Simulation summary

* 1T-PtSe2 (P-3m1), under 1.5 GPa pressure: PBE+D3(BJ) density of states within about 0.2 eV of the Fermi level 0.249 states/eV per atom
* ordered NiSi0.25Ge0.75 (Pm): DFT-PBE density of states within about 0.2 eV of the Fermi level 0.321 states/eV per atom
* Ti3SeS2 (P-6m2), uniaxial strain ∥ [0001]: +0.5%: GFN1-xTB (tight binding) density of states within about 0.2 eV of the Fermi level 2.504 states/eV per atom, energy relative to the unstrained cell -0.237 meV/atom, uniaxial stress, positive in tension 0.545 GPa
* Ag3CdNiSe4 (P-43m): DFT-PBE density of states within about 0.2 eV of the Fermi level 0.706 states/eV per atom, spin polarisation near the Fermi level 6.32 %, largest spin moment on one atom 0.670 μB